DFT results

r2SCAN+U and HSE06 gives F6FeSnZn in C2 a static relative permittivity of 16.5.
r2SCAN+rVV10 predicts that BeTe2Zn in Pmn21 has a Zn rms displacement from equilibrium along a, ⟨u_a²⟩^(1/2), at 298 K of 0.118 Å, a square root of the b-axis mean-square displacement of Zn at 298 K of 0.111 Å, a √⟨u_c²⟩ of Zn at 298 K of 0.114 Å, a Be rms displacement from equilibrium along a, ⟨u_a²⟩^(1/2), at 298 K of 0.111 Å, a square root of the b-axis mean-square displacement of Be at 298 K of 0.111 Å and a √⟨u_c²⟩ of Be at 298 K of 0.105 Å.
DFT-r2SCAN gives HfO7Si2Sr in C2 a 44 component of the elastic stiffness tensor in Voigt notation of 91.8 GPa, a 55 component of the elastic stiffness tensor in Voigt notation of 98.6 GPa, a 66 component of the elastic stiffness tensor in Voigt notation of 55.5 GPa, a 15 component of the elastic stiffness tensor in Voigt notation of -14.0 GPa, a 25 component of the elastic stiffness tensor in Voigt notation of 47.6 GPa and a 35 component of the elastic stiffness tensor in Voigt notation of 22.7 GPa.
DFT-r2SCAN gives O8PVY2 in I-4m2 a maximum longitudinal piezoelectric coefficient e_33* of 0.17 C m⁻², a maximum longitudinal piezoelectric strain coefficient of 1.7 pC/N, a largest piezoelectric shear constant d of 4.7 pC/N, a hydrostatic d coefficient magnitude of 0.0 pC/N, a maximum longitudinal g coefficient of 18.7 mV m/N and a max. coupling kt² of 0.1 %.